bare Ge(100) in the p(2×2) buckled-dimer reconstruction, Cl atom (bonded to Ge of the surface; one of 2 alike) of the adsorbed product of the step MoO2Cl* → MoO2* + Cl* (earlier: MoO2Cl2 dissociates at its bond to Cl), coverage 0.78 per nm² / HSE06 ΔSCF on r²SCAN+rVV10 geometries (remark: not checked against measurements; the product may have lower forms) / core-level Cl 2p3/2 binding-energy shift (relative to Cl bonded to Mo in gaseous MoO2Cl2): -3.56 eV
hydroxyl-covered monoclinic ZrO2(-111) with a bridging OH density of 4.5 × 10¹⁴ cm⁻², Cl atom (in Cl2Hf; bonded to Hf, and to Zr of the surface) of the adsorbed product of the step O-H* + O-HfCl3* → (O)2HfCl2* + HCl (earlier: HfCl4 binds at O-H and loses Cl as HCl), coverage 0.75 per nm² / r²SCAN ΔSCF on r²SCAN+rVV10 geometries (remark: not checked against measurements; the product may have lower forms) / core-level Cl 2p3/2 binding-energy shift (relative to Cl bonded to Hf in gaseous HfCl4): -2.92 eV / initial-state part of the Cl 2p3/2 shift (relative to Cl bonded to Hf in gaseous HfCl4): -1.70 eV / final-state (screening) part of the Cl 2p3/2 shift (relative to Cl bonded to Hf in gaseous HfCl4): -1.22 eV
bare Pt(111), Cl atom (in BCl2; bonded to B, and to Pt of the surface) of the adsorbed product of the step BCl3 → BCl2* + Cl*, coverage 0.94 per nm² / RPBE ΔSCF on r²SCAN+rVV10 geometries (remark: not checked against measurements; the program warned about the relaxation's electronic state; the product may have lower forms) / core-level Cl 2p3/2 binding-energy shift (relative to Cl bonded to B in gaseous BCl3, after adding the adsorbate-free surface's work function): -2.70 eV
clean cubic TaN(100) in a distorted geometry, Cl atom (bonded to Ta of the surface) of the adsorbed product of the step MoO2Cl2 → MoO2Cl* + Cl*, coverage 0.65 per nm² / r²SCAN ΔSCF on r²SCAN+rVV10 geometries (remark: not checked against measurements; the thin slab distorts; the surface is metastable, as it has a lower form; the program warned about the relaxation's electronic state; the slab is probably too thin, so it may be 0.4 eV off; the product may have lower forms) / core-level Cl 2p3/2 binding-energy shift (relative to Cl bonded to Mo in gaseous MoO2Cl2, after adding the adsorbate-free surface's work function): -5.02 eV / initial-state part of the Cl 2p3/2 shift (relative to Cl bonded to Mo in gaseous MoO2Cl2, after adding the adsorbate-free surface's work function): -2.79 eV / final-state (screening) part of the Cl 2p3/2 shift (relative to Cl bonded to Mo in gaseous MoO2Cl2, after adding the adsorbate-free surface's work function): -2.23 eV
clean Cu(100) surface, Cl atom (bonded to 4 Cu of the surface) of reacted HCl (split into Cl (on Cu) and H (on Cu)), coverage 0.99 per nm² / RPBE ΔSCF on r²SCAN+rVV10 geometries (remark: not checked against measurements; other products may be lower) / core-level Cl 2p3/2 binding-energy shift (relative to Cl bonded to H in gaseous HCl, after adding the adsorbate-free surface's work function): -4.28 eV
amorphous HfO2 with 6.7 OH groups/nm², Cl atom (in AlCl2; bonded to Al; accepting 2 H bonds from O) of the adsorbed product of the step O-H* + AlCl3 → O-AlCl2* + HCl, coverage 0.84 per nm² / HSE06 ΔSCF on r²SCAN+rVV10 geometries (remark: not checked against measurements; one small patch, and a learned potential made the glass; the product may have lower forms) / core-level Cl 2p3/2 binding-energy shift (relative to Cl bonded to Al in gaseous AlCl3): -2.81 eV
Mo(110), with half a layer of O in threefold hollows (2×1), Cl atom (in Cl4W; bonded to W, and to Mo of the surface) of reacted WCl5 (split into Cl4W (on Mo and O) and Cl (on Mo)), coverage 0.89 per nm² / PBEsol ΔSCF on r²SCAN+rVV10 geometries (remark: not checked against measurements; other products may be lower) / core-level Cl 2p3/2 binding-energy shift (relative to Cl bonded to H in gaseous HCl, after adding the adsorbate-free surface's work function): -3.27 eV
bare amorphous Al2O3 substrate, Cl atom (in ClH2Si; bonded to Si) of reacted SiH2Cl2 (split into ClH2Si (on O) and Cl (on Al)), coverage 0.90 per nm² / r²SCAN ΔSCF on r²SCAN+rVV10 geometries (remark: not checked against measurements; one small patch, and a learned potential made the glass; other products may be lower) / core-level Cl 2p3/2 binding-energy shift (relative to Cl bonded to Si in gaseous SiH2Cl2): -0.49 eV / initial-state part of the Cl 2p3/2 shift (relative to Cl bonded to Si in gaseous SiH2Cl2): 0.39 eV / final-state (screening) part of the Cl 2p3/2 shift (relative to Cl bonded to Si in gaseous SiH2Cl2): -0.88 eV